## Hf<sub>2</sub>SnO<sub>6</sub> (P-3m1)
vdW-DF2 results
remark: doubtful: it includes the strain energy of another functional's geometry
formation energy: -2.91 eV per atom